Simulation summary

the RPA on the bulk modulus (on r²SCAN's orbitals) gives InOF (Fddd) a bulk modulus by the RPA of 162 GPa. r²SCAN+rVV10 gives NiZnAsBr (P3m1) a density of 6.27 g/cm³, an energy above competing phases of 43 meV/atom, a cohesive energy of 3.30 eV/atom and a states at Fermi level of 0.25 per eV per atom. r2SCAN gives In2Si (P-3) an energy of formation of 0.0 eV per atom. r2SCAN gives Ga₂RuO₆ (P321) a volume of 10 Å³ per atom. r²SCAN+rVV10 predicts that BaWC₂ (P2₁/c) has an energy of formation of -0.1 eV per atom. r2SCAN predicts that the (110) face of Ti₃NbFe₈Sn₄ (Pm3̄m) has a surface energy of 1.7 J/m². r2SCAN gives ThZr3Ir4 (Pmm2) an energy of formation of -0.9 eV per atom. As measured, CuGeO3 (Pmma) has a density of 5.11 g/cm³. r2SCAN gives orthorhombic CuGeO₃ a density of 5.03 g/cm³ and a cohesive energy of 4.62 eV/atom. r2SCAN gives TiNbMnNi (F4̄3m) a density of 7.65 g/cm³, a cohesive energy of 4.86 eV/atom and a states at Fermi level of 0.544 per eV per atom. r²SCAN+rVV10 gives Pb₂HfTiO₆ (I4mm) an energy of formation of -2.7 eV per atom. r²SCAN+rVV10 predicts that CdSnSb₂ (P2₁/c) has a net moment of 0.0 μB per atom. r2SCAN predicts that LiMnCoGe (F4̄3m) has a volume of 12 Å³ per atom. r²SCAN+rVV10 predicts that MgInGaSe4 (I-4) has a volume of 26 Å³ per atom. r²SCAN+U+rVV10 gives AgFeO(SeO3) (P212121) a theoretical least direct gap of 1.88 eV. As measured, TiTe2 (CdI2 type, P-3m1) has a density of 6.26 g/cm³ (X-ray diffraction). As measured, TiTe2 (P-3m1) has a cohesive energy of 3.84 eV per atom (heats of formation). r²SCAN+rVV10 predicts that TiTe₂ (R3̄m) has a density of 5.94 g/cm³, a cohesive energy of 4.13 eV/atom and a states at Fermi level of 0.405 per eV per atom. r2SCAN gives the (001) face of Al₂SiO₅ (P4₂/mnm) a surface energy of 0.7 J/m².